Sr2Sn (space group Pnma) by HSE06 -> calculated Eg^dir 0.59 eV
Bi2GaAlO6 (space group Cm) by HSE06 -> calculated Eg^dir 3.86 eV
Ba3HfSnS7 (space group P6_3) by r²SCANh -> calculated Eg^dir 1.61 eV, calculated electronic band gap Eg with SOC included 1.60 eV, ρ_calc 4.35 g cm⁻³, energy relative to competing phases 5 meV/atom
Zn2SiS4 (space group I-4) by r²SCANh -> calculated Eg^dir 4.02 eV, ρ_calc 3.40 g cm⁻³, energy relative to competing phases 27 meV/atom